Relaxed structures from a DFT study of Rh on Mo's site at the ⟨100⟩ edge dislocation in Mo (Im-3m)

They can include metastable forms and reference structures, such as a clean host or a free molecule. Learned potentials proposed many of the starting structures, and made any amorphous part.

The defect in the dipole's cell (Mo587Rh), relaxed in PBEsol with the first 380 atoms held:
588
Lattice="33.1361 0 0 0.0801 30.9729 2.2131 0 0 8.8525" pbc="T T T"
Mo 2.434 0.115 2.214
Mo 15.677 0.063 2.215
Mo 5.752 0.269 2.214
Mo 12.323 0.321 2.215
Mo 9.05 0.395 2.215
Mo 23.997 1.814 2.214
Mo 20.755 1.873 2.214
Mo 27.247 1.895 2.215
Mo 30.522 2.029 2.214
Mo 17.471 2.063 2.214
Mo 0.67 2.172 2.214
Mo 3.99 2.324 2.214
Mo 14.122 2.3 2.215
Mo 7.349 2.524 2.214
Mo 10.694 2.629 2.215
Mo 22.416 4.029 2.215
Mo 25.617 4.036 2.215
Mo 19.206 4.133 2.215
Mo 28.83 4.128 2.214
Mo 15.973 4.303 2.215
Mo 32.056 4.253 2.214
Mo 2.166 4.386 2.214
Mo 5.458 4.538 2.214
Mo 12.685 4.525 2.216
Mo 8.857 4.796 2.215
Mo 24.039 6.228 2.215
Mo 20.884 6.273 2.215
Mo 27.196 6.273 2.215
Mo 17.724 6.394 2.215
Mo 30.359 6.372 2.214
Mo 0.39 6.494 2.215
Mo 3.573 6.622 2.215
Mo 11.289 6.626 2.218
Mo 14.548 6.554 2.215
Mo 6.757 6.777 2.215
Mo 19.416 8.543 2.215
Mo 22.511 8.459 2.215
Mo 25.614 8.457 2.215
Mo 28.721 8.528 2.214
Mo 31.82 8.642 2.214
Mo 16.344 8.687 2.215
Mo 1.76 8.773 2.214
Mo 13.34 8.846 2.216
Mo 4.787 8.926 2.214
Mo 7.712 9.121 2.216
Mo 10.466 9.086 2.216
Mo 21.018 10.728 2.215
Mo 24.078 10.677 2.214
Mo 27.144 10.715 2.214
Mo 30.202 10.817 2.214
Mo 17.98 10.856 2.215
Mo 0.104 10.951 2.214
Mo 14.979 11.032 2.215
Mo 3.113 11.105 2.214
Mo 12.019 11.245 2.215
Mo 6.087 11.284 2.215
Mo 9.059 11.44 2.216
Mo 31.664 13.139 2.214
Mo 1.531 13.295 2.214
Mo 13.554 13.409 2.215
Mo 4.524 13.46 2.214
Mo 7.526 13.598 2.215
Mo 10.556 13.59 2.215
Mo 33.128 15.487 2.214
Mo 2.993 15.645 2.214
Mo 6.005 15.781 2.215
Mo 9.036 15.83 2.215
Mo 12.066 15.757 2.214
Mo 1.456 17.835 2.215
Mo 4.477 17.969 2.215
Mo 10.555 18.044 2.214
Mo 7.514 18.054 2.215
Mo 2.918 20.157 2.215
Mo 5.977 20.26 2.215
Mo 9.043 20.297 2.214
Mo 1.3 22.333 2.214
Mo 4.4 22.446 2.214
Mo 7.506 22.517 2.214
Mo 10.61 22.515 2.213
Mo 2.761 24.602 2.214
Mo 5.925 24.702 2.214
Mo 9.081 24.747 2.214
Mo 1.064 26.721 2.214
Mo 4.29 26.847 2.214
Mo 7.504 26.938 2.214
Mo 10.705 26.945 2.214
Mo 32.45 28.802 2.214
Mo 2.599 28.945 2.214
Mo 5.874 29.08 2.214
Mo 12.366 29.101 2.214
Mo 9.124 29.161 2.214
Mo 30.687 30.859 2.214
Mo 0.778 0.038 4.427
Mo 4.091 0.192 4.427
Mo 13.983 0.196 4.428
Mo 7.407 0.346 4.428
Mo 10.68 0.395 4.428
Mo 22.375 1.824 4.427
Mo 25.617 1.842 4.427
Mo 19.115 1.961 4.427
Mo 28.881 1.958 4.428
Mo 32.161 2.1 4.427
Mo 2.322 2.247 4.427
Mo 15.801 2.174 4.428
Mo 5.661 2.414 4.427
Mo 12.339 2.514 4.428
Mo 9 2.595 4.428
Mo 24.013 4.018 4.428
Mo 20.811 4.069 4.428
Mo 27.222 4.077 4.428
Mo 17.583 4.215 4.428
Mo 30.44 4.188 4.428
Mo 0.538 4.319 4.428
Mo 14.342 4.405 4.428
Mo 3.791 4.456 4.427
Mo 7.144 4.661 4.428
Mo 10.455 4.899 4.429
Mo 22.459 6.238 4.428
Mo 25.615 6.241 4.428
Mo 19.301 6.326 4.428
Mo 28.774 6.317 4.427
Mo 31.938 6.432 4.428
Mo 16.128 6.475 4.428
Mo 1.97 6.557 4.427
Mo 12.932 6.615 4.43
Mo 5.148 6.69 4.428
Mo 8.415 6.878 4.427
Mo 24.06 8.447 4.428
Mo 20.96 8.493 4.428
Mo 27.167 8.486 4.428
Mo 17.872 8.609 4.428
Mo 30.271 8.582 4.427
Mo 0.225 8.705 4.427
Mo 3.281 8.844 4.428
Mo 14.824 8.769 4.429
Mo 11.86 8.926 4.429
Mo 6.259 9.002 4.428
Mo 9.098 9.301 4.43
Mo 22.546 10.692 4.428
Mo 25.611 10.685 4.427
Mo 19.496 10.786 4.428
Mo 28.675 10.76 4.427
Mo 16.474 10.94 4.428
Mo 31.725 10.88 4.427
Mo 1.613 11.026 4.427
Mo 13.495 11.123 4.428
Mo 4.602 11.191 4.428
Mo 7.555 11.398 4.428
Mo 10.557 11.389 4.429
Mo 30.156 13.068 4.427
Mo 0.031 13.216 4.427
Mo 15.046 13.31 4.428
Mo 3.028 13.378 4.427
Mo 6.022 13.54 4.428
Mo 12.062 13.508 4.428
Mo 9.043 13.622 4.428
Mo 31.628 15.407 4.428
Mo 1.492 15.567 4.427
Mo 4.498 15.715 4.428
Mo 13.567 15.676 4.427
Mo 7.518 15.821 4.428
Mo 10.553 15.811 4.428
Mo 33.089 17.759 4.428
Mo 2.965 17.906 4.428
Mo 5.994 18.022 4.428
Mo 12.071 18.002 4.427
Mo 9.035 18.062 4.428
Mo 1.396 20.094 4.428
Mo 4.446 20.214 4.428
Mo 7.51 20.289 4.427
Mo 10.575 20.283 4.427
Mo 2.85 22.392 4.428
Mo 5.954 22.488 4.427
Mo 9.06 22.527 4.427
Mo 1.182 24.542 4.427
Mo 4.346 24.657 4.427
Mo 7.506 24.734 4.427
Mo 10.661 24.736 4.427
Mo 32.583 26.655 4.427
Mo 2.68 26.786 4.427
Mo 5.898 26.898 4.427
Mo 12.31 26.905 4.427
Mo 9.107 26.956 4.427
Mo 0.96 28.874 4.427
Mo 4.24 29.016 4.427
Mo 14.005 29.014 4.428
Mo 7.503 29.132 4.427
Mo 10.745 29.151 4.428
Mo 29.029 30.782 4.428
Mo 32.342 30.936 4.427
Mo 2.434 0.115 6.641
Mo 15.677 0.063 6.641
Mo 5.753 0.269 6.64
Mo 12.323 0.321 6.641
Mo 9.05 0.395 6.641
Mo 23.997 1.814 6.641
Mo 20.755 1.873 6.64
Mo 27.247 1.895 6.641
Mo 30.522 2.029 6.641
Mo 17.471 2.063 6.641
Mo 0.67 2.172 6.641
Mo 3.99 2.324 6.64
Mo 14.122 2.3 6.641
Mo 7.349 2.524 6.641
Mo 10.694 2.629 6.641
Mo 22.416 4.029 6.641
Mo 25.617 4.036 6.641
Mo 19.206 4.133 6.641
Mo 28.83 4.128 6.641
Mo 15.973 4.303 6.641
Mo 32.056 4.253 6.641
Mo 2.166 4.386 6.641
Mo 5.458 4.538 6.64
Mo 12.685 4.525 6.642
Mo 8.857 4.797 6.641
Mo 24.039 6.228 6.641
Mo 20.884 6.273 6.641
Mo 27.196 6.273 6.641
Mo 17.724 6.394 6.641
Mo 30.359 6.372 6.64
Mo 0.39 6.494 6.641
Mo 3.573 6.622 6.641
Mo 11.289 6.626 6.643
Mo 14.548 6.554 6.642
Mo 6.757 6.777 6.641
Mo 19.416 8.543 6.641
Mo 22.511 8.459 6.641
Mo 25.614 8.457 6.641
Mo 28.721 8.528 6.641
Mo 31.82 8.642 6.64
Mo 16.344 8.687 6.642
Mo 1.76 8.773 6.64
Mo 13.34 8.846 6.643
Mo 4.787 8.926 6.641
Mo 7.712 9.121 6.642
Mo 10.466 9.086 6.643
Mo 21.018 10.728 6.641
Mo 24.078 10.677 6.641
Mo 27.144 10.715 6.64
Mo 30.202 10.817 6.64
Mo 17.98 10.856 6.641
Mo 0.104 10.951 6.64
Mo 14.979 11.032 6.641
Mo 3.113 11.105 6.64
Mo 12.019 11.245 6.641
Mo 6.087 11.284 6.641
Mo 9.059 11.44 6.642
Mo 31.664 13.139 6.64
Mo 1.531 13.295 6.64
Mo 13.554 13.409 6.641
Mo 4.524 13.46 6.64
Mo 7.526 13.598 6.641
Mo 10.556 13.59 6.641
Mo 33.128 15.487 6.64
Mo 2.993 15.645 6.641
Mo 6.005 15.781 6.641
Mo 9.036 15.83 6.641
Mo 12.066 15.757 6.641
Mo 1.456 17.835 6.641
Mo 4.477 17.969 6.641
Mo 10.555 18.044 6.64
Mo 7.514 18.054 6.641
Mo 2.918 20.157 6.641
Mo 5.977 20.26 6.641
Mo 9.043 20.297 6.64
Mo 1.3 22.333 6.641
Mo 4.4 22.446 6.641
Mo 7.506 22.517 6.64
Mo 10.61 22.515 6.64
Mo 2.761 24.602 6.641
Mo 5.925 24.702 6.64
Mo 9.081 24.747 6.64
Mo 1.064 26.721 6.64
Mo 4.29 26.847 6.64
Mo 7.504 26.938 6.64
Mo 10.705 26.945 6.64
Mo 32.45 28.802 6.641
Mo 2.599 28.945 6.64
Mo 5.874 29.08 6.64
Mo 12.366 29.101 6.641
Mo 9.124 29.161 6.64
Mo 30.687 30.859 6.641
Mo 0.778 0.038 8.854
Mo 4.091 0.192 8.854
Mo 13.983 0.196 8.854
Mo 7.407 0.346 8.854
Mo 10.68 0.395 8.855
Mo 22.375 1.824 8.854
Mo 25.617 1.842 8.854
Mo 19.115 1.961 8.854
Mo 28.881 1.958 8.855
Mo 32.161 2.1 8.854
Mo 2.322 2.247 8.854
Mo 15.801 2.174 8.855
Mo 5.661 2.414 8.854
Mo 12.339 2.514 8.855
Mo 9 2.595 8.855
Mo 24.013 4.018 8.855
Mo 20.811 4.069 8.854
Mo 27.222 4.077 8.854
Mo 17.583 4.215 8.854
Mo 30.44 4.188 8.854
Mo 0.538 4.319 8.854
Mo 14.341 4.405 8.855
Mo 3.791 4.456 8.854
Mo 7.144 4.661 8.855
Mo 10.456 4.897 8.856
Mo 22.459 6.238 8.855
Mo 25.615 6.241 8.855
Mo 19.301 6.326 8.855
Mo 28.774 6.317 8.854
Mo 31.938 6.432 8.855
Mo 16.128 6.475 8.855
Mo 1.97 6.557 8.854
Mo 12.932 6.615 8.857
Mo 5.148 6.69 8.855
Mo 8.415 6.878 8.854
Mo 24.06 8.447 8.855
Mo 20.96 8.493 8.855
Mo 27.167 8.486 8.854
Mo 17.872 8.609 8.855
Mo 30.271 8.582 8.854
Mo 0.225 8.705 8.854
Mo 3.281 8.844 8.854
Mo 14.824 8.769 8.856
Mo 11.86 8.926 8.856
Mo 6.259 9.002 8.855
Mo 9.098 9.301 8.856
Mo 22.546 10.692 8.854
Mo 25.611 10.685 8.854
Mo 19.496 10.786 8.855
Mo 28.675 10.76 8.854
Mo 16.474 10.94 8.855
Mo 31.725 10.88 8.854
Mo 1.613 11.026 8.854
Mo 13.495 11.123 8.855
Mo 4.602 11.192 8.854
Mo 7.555 11.398 8.854
Mo 10.557 11.389 8.855
Mo 30.156 13.068 8.854
Mo 0.031 13.216 8.854
Mo 15.046 13.31 8.855
Mo 3.028 13.378 8.854
Mo 6.022 13.54 8.855
Mo 12.062 13.508 8.855
Mo 9.043 13.622 8.855
Mo 31.628 15.407 8.854
Mo 1.492 15.567 8.854
Mo 4.498 15.715 8.855
Mo 13.567 15.676 8.854
Mo 7.518 15.821 8.855
Mo 10.553 15.811 8.854
Mo 33.089 17.759 8.855
Mo 2.965 17.906 8.854
Mo 5.994 18.022 8.855
Mo 12.071 18.002 8.854
Mo 9.035 18.062 8.854
Mo 1.396 20.094 8.855
Mo 4.446 20.214 8.854
Mo 7.51 20.289 8.854
Mo 10.575 20.283 8.854
Mo 2.85 22.392 8.854
Mo 5.954 22.488 8.854
Mo 9.06 22.527 8.854
Mo 1.182 24.542 8.854
Mo 4.346 24.657 8.854
Mo 7.506 24.734 8.854
Mo 10.661 24.736 8.853
Mo 32.583 26.655 8.854
Mo 2.68 26.786 8.854
Mo 5.898 26.898 8.854
Mo 12.31 26.905 8.854
Mo 9.107 26.956 8.854
Mo 0.96 28.874 8.854
Mo 4.24 29.016 8.854
Mo 14.005 29.014 8.854
Mo 7.503 29.132 8.854
Mo 10.745 29.151 8.854
Mo 29.029 30.782 8.854
Mo 32.342 30.936 8.854
Mo 22.567 12.931 2.214
Mo 25.608 12.924 2.214
Mo 19.541 13.037 2.215
Mo 28.643 13.008 2.214
Mo 16.539 13.211 2.215
Mo 24.086 15.148 2.214
Mo 21.056 15.213 2.214
Mo 27.115 15.201 2.213
Mo 30.126 15.333 2.214
Mo 18.053 15.386 2.215
Mo 15.065 15.583 2.214
Mo 22.566 17.375 2.214
Mo 25.594 17.38 2.214
Mo 19.557 17.543 2.214
Mo 28.591 17.522 2.215
Mo 31.586 17.682 2.215
Mo 16.578 17.761 2.214
Mo 13.58 17.936 2.214
Mo 24.055 19.541 2.213
Mo 21.086 19.678 2.213
Mo 27.007 19.716 2.213
Mo 18.145 19.944 2.214
Mo 29.994 19.874 2.215
Mo 33.011 20.023 2.215
Mo 15.143 20.121 2.214
Mo 12.103 20.246 2.214
Rh 22.557 21.811 2.211
Mo 25.299 21.897 2.213
Mo 19.837 22.119 2.212
Mo 28.294 22.052 2.214
Mo 31.349 22.2 2.215
Mo 16.799 22.283 2.213
Mo 13.711 22.431 2.214
Mo 26.361 24.197 2.214
Mo 21.929 24.341 2.212
Mo 29.55 24.348 2.214
Mo 18.592 24.41 2.214
Mo 32.73 24.478 2.214
Mo 15.405 24.576 2.214
Mo 12.239 24.701 2.214
Mo 24.303 26.177 2.214
Mo 20.47 26.415 2.213
Mo 27.674 26.434 2.215
Mo 30.958 26.586 2.214
Mo 17.16 26.664 2.214
Mo 13.919 26.839 2.214
Mo 22.44 28.336 2.214
Mo 25.781 28.458 2.214
Mo 19.009 28.662 2.214
Mo 29.136 28.651 2.214
Mo 15.653 28.909 2.214
Mo 20.799 30.647 2.214
Mo 24.071 30.58 2.214
Mo 27.37 30.707 2.215
Mo 17.447 30.908 2.214
Mo 24.087 12.915 4.427
Mo 21.051 12.972 4.428
Mo 27.127 12.957 4.427
Mo 18.037 13.117 4.429
Mo 22.57 15.165 4.429
Mo 25.604 15.159 4.427
Mo 19.552 15.292 4.428
Mo 28.622 15.265 4.427
Mo 16.559 15.485 4.428
Mo 24.076 17.365 4.425
Mo 27.091 17.449 4.425
Mo 21.058 17.459 4.426
Mo 30.087 17.601 4.428
Mo 18.075 17.664 4.427
Mo 15.085 17.856 4.427
Mo 22.556 19.585 4.418
Mo 25.544 19.608 4.425
Mo 19.631 19.846 4.421
Mo 28.505 19.79 4.424
Mo 31.501 19.949 4.427
Mo 16.649 20.032 4.424
Mo 13.626 20.189 4.427
Mo 23.979 21.726 4.424
Mo 26.831 21.982 4.42
Mo 29.829 22.13 4.425
Mo 18.306 22.203 4.424
Mo 32.892 22.267 4.426
Mo 15.254 22.364 4.426
Mo 12.163 22.482 4.426
Mo 27.983 24.282 4.426
Mo 20.213 24.355 4.422
Mo 31.154 24.414 4.428
Mo 16.999 24.495 4.424
Mo 13.823 24.648 4.427
Mo 22.701 26.04 4.408
Mo 26.003 26.324 4.428
Mo 29.337 26.517 4.427
Mo 18.781 26.565 4.425
Mo 15.541 26.757 4.426
Mo 20.788 28.443 4.42
Mo 24.128 28.378 4.425
Mo 27.469 28.565 4.427
Mo 30.802 28.728 4.427
Mo 17.321 28.798 4.427
Mo 22.441 30.574 4.427
Mo 25.715 30.63 4.428
Mo 19.14 30.774 4.426
Mo 21.254 22.06 4.484
Mo 24.75 24.105 4.457
Mo 22.568 12.93 6.641
Mo 25.608 12.923 6.64
Mo 19.541 13.037 6.641
Mo 28.644 13.008 6.64
Mo 16.539 13.21 6.641
Mo 21.056 15.217 6.64
Mo 24.085 15.15 6.64
Mo 27.113 15.203 6.64
Mo 30.126 15.333 6.641
Mo 18.054 15.39 6.641
Mo 15.066 15.582 6.64
Mo 22.566 17.395 6.64
Mo 25.59 17.392 6.64
Mo 28.59 17.523 6.641
Mo 19.566 17.559 6.64
Mo 31.585 17.681 6.641
Mo 16.58 17.761 6.64
Mo 13.58 17.935 6.64
Mo 24.056 19.561 6.639
Mo 21.093 19.722 6.639
Mo 27.02 19.706 6.64
Mo 18.14 19.938 6.64
Mo 29.999 19.872 6.641
Mo 33.013 20.022 6.641
Mo 15.141 20.118 6.64
Mo 12.103 20.246 6.64
Mo 22.643 21.855 6.638
Mo 25.407 21.874 6.639
Mo 28.335 22.05 6.641
Mo 19.753 22.124 6.638
Mo 31.359 22.199 6.641
Mo 16.766 22.285 6.64
Mo 13.703 22.431 6.64
Mo 26.384 24.206 6.64
Mo 21.858 24.349 6.639
Mo 29.554 24.349 6.64
Mo 18.572 24.422 6.64
Mo 32.73 24.478 6.64
Mo 15.401 24.579 6.64
Mo 12.238 24.702 6.641
Mo 24.279 26.189 6.64
Mo 20.445 26.442 6.639
Mo 27.679 26.443 6.641
Mo 30.96 26.588 6.641
Mo 17.15 26.668 6.641
Mo 13.917 26.841 6.64
Mo 22.434 28.335 6.641
Mo 25.78 28.456 6.641
Mo 18.999 28.669 6.64
Mo 29.138 28.652 6.641
Mo 15.653 28.909 6.641
Mo 20.801 30.643 6.64
Mo 24.07 30.578 6.64
Mo 27.369 30.707 6.641
Mo 17.446 30.909 6.64
Mo 21.252 22.06 8.793
Mo 24.75 24.105 8.825
Mo 24.087 12.915 8.853
Mo 21.051 12.972 8.853
Mo 27.127 12.957 8.853
Mo 18.037 13.117 8.853
Mo 22.57 15.165 8.852
Mo 25.604 15.159 8.853
Mo 19.552 15.292 8.853
Mo 28.622 15.265 8.853
Mo 16.559 15.484 8.853
Mo 24.076 17.365 8.855
Mo 27.091 17.449 8.854
Mo 21.058 17.459 8.853
Mo 30.088 17.601 8.855
Mo 18.075 17.664 8.853
Mo 15.085 17.856 8.854
Mo 22.556 19.584 8.861
Mo 25.544 19.608 8.855
Mo 19.631 19.846 8.858
Mo 28.505 19.79 8.857
Mo 31.502 19.949 8.855
Mo 16.649 20.032 8.856
Mo 13.626 20.189 8.853
Mo 23.978 21.726 8.853
Mo 26.83 21.982 8.859
Mo 29.829 22.13 8.855
Mo 18.306 22.204 8.855
Mo 32.892 22.267 8.856
Mo 15.253 22.364 8.854
Mo 12.163 22.482 8.855
Mo 27.983 24.283 8.855
Mo 20.213 24.355 8.854
Mo 31.154 24.414 8.854
Mo 16.999 24.495 8.856
Mo 13.823 24.648 8.853
Mo 22.702 26.04 8.872
Mo 26.003 26.324 8.852
Mo 29.337 26.517 8.855
Mo 18.78 26.565 8.855
Mo 15.541 26.757 8.855
Mo 20.787 28.442 8.86
Mo 24.128 28.378 8.855
Mo 27.469 28.565 8.856
Mo 30.802 28.728 8.855
Mo 17.321 28.797 8.854
Mo 22.441 30.574 8.853
Mo 25.715 30.631 8.853
Mo 19.14 30.774 8.854
